Calculations on Li₃BiI₆ (C2, #5) with r²SCAN+rVV10 shifted to the HSE06 gap yield an energy at which direct absorption first reaches 1 per micrometre of 3.44 eV, a computed optical absorption onset relative to E_g of 0.15 eV, an energy at which direct absorption first reaches 10 per micrometre of 3.58 eV, an absorption coefficient at 589 nm from direct transitions of 0.00 per μm and an ideal solar cell efficiency for a 0.5 μm thick absorber with direct absorption only of 1.4 %.
Calculations on C5H7Cl3N2O (P21/c) with r²SCAN+rVV10 shifted to the HSE06 gap yield an energy at which direct absorption first reaches 1 per micrometre of 3.70 eV, a computed optical absorption onset relative to E_g of 0.28 eV, an energy at which direct absorption first reaches 10 per micrometre of 3.75 eV, an absorption coefficient at 589 nm from direct transitions of 0.00 per μm and an ideal solar cell efficiency for a 0.5 μm thick absorber with direct absorption only of 0.7 %.
With r²SCAN+rVV10 shifted to the HSE06 gap, we obtain for C₁₃H₁₃ClN₂OS (P1̄, #2) an energy at which direct absorption first reaches 1 per micrometre of 3.56 eV, a computed optical absorption onset relative to E_g of 0.08 eV, an energy at which direct absorption first reaches 10 per micrometre of 3.57 eV, an absorption coefficient at 589 nm from direct transitions of 0.00 per μm and an ideal solar cell efficiency for a 0.5 μm thick absorber with direct absorption only of 1.0 %.
Calculations on RbNa₂PuBr₆ (R3, #146) with r²SCAN+rVV10 shifted to the HSE06 gap yield an energy at which direct absorption first reaches 1 per micrometre of 5.29 eV, a computed optical absorption onset relative to E_g of 1.76 eV, an energy at which direct absorption first reaches 10 per micrometre of 6.14 eV, an absorption coefficient at 589 nm from direct transitions of 0.00 per μm and an ideal solar cell efficiency for a 0.5 μm thick absorber with direct absorption only of 0.1 %.
Calculations on Rb3Ca2PbF9 (P-3m1) with r²SCAN shifted to the HSE06 gap yield an energy at which direct absorption first reaches 1 per micrometre of 6.50 eV, a computed optical absorption onset relative to E_g of 0.09 eV, an energy at which direct absorption first reaches 10 per micrometre of 6.55 eV, an absorption coefficient at 589 nm from direct transitions of 0.00 per μm and an ideal solar cell efficiency for a 0.5 μm thick absorber with direct absorption only of 0.0 %.
With r²SCAN shifted to the HSE06 gap + spin-orbit coupling, we obtain for Cs₂CdI₃Cl (Immm, #71) an energy at which direct absorption first reaches 1 per micrometre of 2.88 eV, a computed optical absorption onset relative to E_g of 0.24 eV, an energy at which direct absorption first reaches 10 per micrometre of 4.01 eV, an absorption coefficient at 589 nm from direct transitions of 0.00 per μm and an ideal solar cell efficiency for a 0.5 μm thick absorber with direct absorption only of 5.5 %.
Calculations on Yb₆NpO₁₂ (R3̄, #148) with r²SCAN shifted to the HSE06 gap yield an energy at which direct absorption first reaches 1 per micrometre of 3.66 eV, a computed optical absorption onset relative to E_g of 0.02 eV, an energy at which direct absorption first reaches 10 per micrometre of 3.86 eV, an absorption coefficient at 589 nm from direct transitions of 0.00 per μm and an ideal solar cell efficiency for a 0.5 μm thick absorber with direct absorption only of 0.7 %.
Calculations on ordered Na₀.₅Li₀.₅FeCl₄ (I4̄m2, #119) with r²SCAN+U+rVV10 shifted to the HSE06 gap yield an energy at which direct absorption first reaches 1 per micrometre of 3.63 eV, a computed optical absorption onset relative to E_g of 0.05 eV, an energy at which direct absorption first reaches 10 per micrometre of 3.68 eV, an absorption coefficient at 589 nm from direct transitions of 0.00 per μm and an ideal solar cell efficiency for a 0.5 μm thick absorber with direct absorption only of 0.8 %.
Calculations on CsRbNpO4 (I4mm) with r²SCAN shifted to the HSE06 gap yield an energy at which direct absorption first reaches 1 per micrometre of 4.17 eV, a computed optical absorption onset relative to E_g of 0.78 eV, an energy at which direct absorption first reaches 10 per micrometre of 4.24 eV, an absorption coefficient at 589 nm from direct transitions of 0.00 per μm and an ideal solar cell efficiency for a 0.5 μm thick absorber with direct absorption only of 0.0 %.
With r²SCAN+rVV10 shifted to the HSE06 gap, we obtain for KLaGeS₄ (P2₁, #4) an energy at which direct absorption first reaches 1 per micrometre of 3.75 eV, a computed optical absorption onset relative to E_g of 0.41 eV, an energy at which direct absorption first reaches 10 per micrometre of 4.23 eV, an absorption coefficient at 589 nm from direct transitions of 0.00 per μm and an ideal solar cell efficiency for a 0.5 μm thick absorber with direct absorption only of 0.6 %.
With r²SCAN+rVV10 shifted to the HSE06 gap, we obtain for K₄CdCl₆ (R3̄c, #167) an energy at which direct absorption first reaches 1 per micrometre of 5.85 eV, a computed optical absorption onset relative to E_g of 0.32 eV, an energy at which direct absorption first reaches 10 per micrometre of 6.24 eV, an absorption coefficient at 589 nm from direct transitions of 0.00 per μm and an ideal solar cell efficiency for a 0.5 μm thick absorber with direct absorption only of 0.0 %.
With r²SCAN+U+rVV10 shifted to the HSE06 gap, we obtain for Cs₃Mn₂SnBr₉ (P3̄m1, #164) an energy at which direct absorption first reaches 1 per micrometre of 3.40 eV, a computed optical absorption onset relative to E_g of 0.45 eV, an energy at which direct absorption first reaches 10 per micrometre of 3.51 eV, an absorption coefficient at 589 nm from direct transitions of 0.00 per μm and an ideal solar cell efficiency for a 0.5 μm thick absorber with direct absorption only of 1.4 %.
Calculations on CdVCl₄ (C2/m, #12) with r²SCAN+U+rVV10 shifted to the HSE06 gap yield an energy at which direct absorption first reaches 1 per micrometre of 4.01 eV, a computed optical absorption onset relative to E_g of 0.61 eV, an energy at which direct absorption first reaches 10 per micrometre of 5.58 eV, an absorption coefficient at 589 nm from direct transitions of 0.00 per μm and an ideal solar cell efficiency for a 0.5 μm thick absorber with direct absorption only of 0.2 %.
With r²SCAN shifted to the HSE06 gap, we obtain for Lu₃Y₅O₁₂ (P1, #1) an energy at which direct absorption first reaches 1 per micrometre of 5.65 eV, a computed optical absorption onset relative to E_g of 0.09 eV, an energy at which direct absorption first reaches 10 per micrometre of 6.52 eV, an absorption coefficient at 589 nm from direct transitions of 0.00 per μm and an ideal solar cell efficiency for a 0.5 μm thick absorber with direct absorption only of 0.0 %.
Calculations on Zn₅Al₂S₈ (I4̄m2, #119) with r²SCAN shifted to the HSE06 gap yield an energy at which direct absorption first reaches 1 per micrometre of 3.65 eV, a computed optical absorption onset relative to E_g of 0.09 eV, an energy at which direct absorption first reaches 10 per micrometre of 4.72 eV, an absorption coefficient at 589 nm from direct transitions of 0.00 per μm and an ideal solar cell efficiency for a 0.5 μm thick absorber with direct absorption only of 0.7 %.
With r²SCAN+U+rVV10 shifted to the HSE06 gap, we obtain for saltonseaite (K₃NaMnCl₆) (R3̄c, #167) an energy at which direct absorption first reaches 1 per micrometre of 6.37 eV, a computed optical absorption onset relative to E_g of 0.87 eV, an energy at which direct absorption first reaches 10 per micrometre of 6.80 eV, an absorption coefficient at 589 nm from direct transitions of 0.00 per μm and an ideal solar cell efficiency for a 0.5 μm thick absorber with direct absorption only of 0.0 %.
Calculations on Ce3MgAlS7 (P63) with r²SCAN shifted to the HSE06 gap yield an energy at which direct absorption first reaches 1 per micrometre of 3.46 eV, a computed optical absorption onset relative to E_g of 0.28 eV, an energy at which direct absorption first reaches 10 per micrometre of 5.13 eV, an absorption coefficient at 589 nm from direct transitions of 0.00 per μm and an ideal solar cell efficiency for a 0.5 μm thick absorber with direct absorption only of 1.0 %.
With r²SCAN+U shifted to the HSE06 gap, we obtain for Rb₃Li₂UBr₉ (P3̄m1, #164) an energy at which direct absorption first reaches 1 per micrometre of 3.72 eV, a computed optical absorption onset relative to E_g of 0.83 eV, an energy at which direct absorption first reaches 10 per micrometre of 5.07 eV, an absorption coefficient at 589 nm from direct transitions of 0.00 per μm and an ideal solar cell efficiency for a 0.5 μm thick absorber with direct absorption only of 1.3 %.
Calculations on BeTe (P3̄m1, #164) with r²SCAN+rVV10 shifted to the HSE06 gap yield an energy at which direct absorption first reaches 1 per micrometre of 3.93 eV, a computed optical absorption onset relative to E_g of 1.35 eV, an energy at which direct absorption first reaches 10 per micrometre of 4.44 eV, an absorption coefficient at 589 nm from direct transitions of 0.00 per μm and an ideal solar cell efficiency for a 0.5 μm thick absorber with direct absorption only of 0.2 %.
With r²SCAN shifted to the HSE06 gap, we obtain for LiSr₄Si₄N₈F (P4nc, #104) an energy at which direct absorption first reaches 1 per micrometre of 4.24 eV, a computed optical absorption onset relative to E_g of 0.71 eV, an energy at which direct absorption first reaches 10 per micrometre of 5.28 eV, an absorption coefficient at 589 nm from direct transitions of 0.00 per μm and an ideal solar cell efficiency for a 0.5 μm thick absorber with direct absorption only of 0.1 %.
Calculations on CaIBr (P2₁/m, #11) with r²SCAN+rVV10 shifted to the HSE06 gap yield an energy at which direct absorption first reaches 1 per micrometre of 5.40 eV, a computed optical absorption onset relative to E_g of 0.57 eV, an energy at which direct absorption first reaches 10 per micrometre of 5.65 eV, an absorption coefficient at 589 nm from direct transitions of 0.00 per μm and an ideal solar cell efficiency for a 0.5 μm thick absorber with direct absorption only of 0.0 %.
Calculations on K5NbO5 (C2/c) with r²SCAN shifted to the HSE06 gap yield an energy at which direct absorption first reaches 1 per micrometre of 4.35 eV, a computed optical absorption onset relative to E_g of 0.17 eV, an energy at which direct absorption first reaches 10 per micrometre of 5.33 eV, an absorption coefficient at 589 nm from direct transitions of 0.00 per μm and an ideal solar cell efficiency for a 0.5 μm thick absorber with direct absorption only of 0.0 %.
Calculations on MnGaICl₄ (C2/m, #12) with r²SCAN+U+rVV10 shifted to the HSE06 gap yield an energy at which direct absorption first reaches 1 per micrometre of 4.08 eV, a computed optical absorption onset relative to E_g of 0.36 eV, an energy at which direct absorption first reaches 10 per micrometre of 4.63 eV, an absorption coefficient at 589 nm from direct transitions of 0.00 per μm and an ideal solar cell efficiency for a 0.5 μm thick absorber with direct absorption only of 0.0 %.
With r²SCAN+rVV10 shifted to the HSE06 gap, we obtain for AsOBr (C2, #5) an energy at which direct absorption first reaches 1 per micrometre of 3.62 eV, a computed optical absorption onset relative to E_g of 0.00 eV, an energy at which direct absorption first reaches 10 per micrometre of 4.05 eV, an absorption coefficient at 589 nm from direct transitions of 0.00 per μm and an ideal solar cell efficiency for a 0.5 μm thick absorber with direct absorption only of 0.8 %.